When the band of the antisymmetric deformation of CH3 bonded to N (mixed with the antisymmetric deformation of CH3 bonded to C; scissor of CH2 bonded to C and N; 4 modes per cell) at the reacting site before the step (O)2Hf(NEtMe)2* + H2O → (O)2Hf(NEtMe)(OH)* + HNEtMe (earlier: Hf(NEtMe)4 binds at O-H and loses NEtMe as HNEtMe, then the grafted group loses NEtMe as HNEtMe to another O-H) on a-SiO2 with 4.1 surface OH sites per nm² (A_cell = 1.5 nm²) is calculated with r2SCAN+rVV10 (remark: one small patch, and a learned potential made the glass), the share of the named motion in the band is 56 %.

When a Na–Li defect pair (Na_Mg–Li_Mg) in B1 MgO (charge -1, spin 1/2, about Cs symmetry, nucleus: O with 6 Mg at 2.11 to 2.17 Å, 2.7 Å from the atom with the most spin) is calculated with DD-PBE0 on HSE06 geometries (remark: HSE06, which gave the structure, may spread the hole too far), the isotropic ¹⁷O hyperfine coupling a is -18.7 MHz, the axial ¹⁷O hyperfine coupling b (A∥ = a + 2b) is -20.3 MHz, the quadrupole coupling eQVzz/h of ¹⁷O is -2.38 MHz and the net spin on the atom (in its Voronoi cell) is 0.117 electrons.

We ran ωB97X-D3(BJ) on the gas-phase reaction MoCl5 + SiH3OH → Mo(OSiH3)Cl4 + HCl (second reactant: a molecular model of a lone silanol, in its smallest model; surface modeled: silica) and found that its reaction entropy at 298 K and 1 bar is -19.9 J/(mol K) and its zero-point contribution to the reaction enthalpy is -7.8 kJ/mol.

We ran rev-vdW-DF2//r2SCAN+rVV10 on the ligand transfer F* + SiI4 → I* + SiFI3, which hands I to a top Li atom (originally bonded to 5 F) on (100) facet of LiF (A = 1.18 nm² per surface cell) (remark: not checked against measurements) and found that its adsorption energy before reaction (negative if bound) is -0.39 eV, its reaction energy (from the separated reactants to the adsorbed products, before desorption) is 0.45 eV and its reaction energy (from the separated reactants to the separated products, in the surface's lowest form found) is 0.07 eV.